## hexagonal Ta2N (P-31m, #162)
r2SCAN meta-GGA results
electronic density of states near the Fermi level (within about 0.2 eV): 0.314 states/eV per atom

## ZrHf2CN2 (P-3m1, #164), ε = +3% along [0001], all other strain components zero
DFT (PBEsol) results
electronic density of states near the Fermi level (within about 0.2 eV): 0.273 states/eV per atom
strain energy per atom: 15.06 meV per atom
tension-positive uniaxial stress: 13.49 GPa

## NbBiC2 (P63mc, #186)
PBE+D3(BJ) results
electronic density of states near the Fermi level (within about 0.2 eV): 0.189 states/eV per atom

## NiCoTiSi6 (Imm2, #44)
DFT (PBEsol) results
electronic density of states near the Fermi level (within about 0.2 eV): 0.472 states/eV per atom